Q: What does DFT (r2SCAN) give for Br at a vacancy trap on the Si sublattice of titanium silicide TiSi (#62) (5 Ti and 2 Si around the bromine atom)?
A: The Br vibrational energy ħω (lowest of three modes, frozen host lattice) is 24 meV, the Br LVM energy (middle of 3 modes, fixed host) is 25 meV and the ħω_max of the three Br modes (fixed host) is 31 meV.